- orthorhombic Cs2HgBr3Cl (space group No. 71): r2SCAN+rVV10 shifted to the HSE06 gap theoretical absorption threshold measured from the band-gap energy 1.07 eV, lowest photon energy with direct absorption coefficient α_dir ≥ 10 μm⁻¹ 3.42 eV, α at 589 nm (direct transitions only) 0.00 per μm, ideal solar cell efficiency for a 0.5 μm thick absorber with direct absorption only 2.0 %
- Cs2K2ZnSb2 (space group R-3m): r2SCAN+rVV10 shifted to the HSE06 gap theoretical absorption threshold measured from the band-gap energy 0.63 eV, lowest photon energy with direct absorption coefficient α_dir ≥ 10 μm⁻¹ 2.30 eV, α at 589 nm (direct transitions only) 1.4 per μm, ideal solar cell efficiency for a 0.5 μm thick absorber with direct absorption only 15.4 %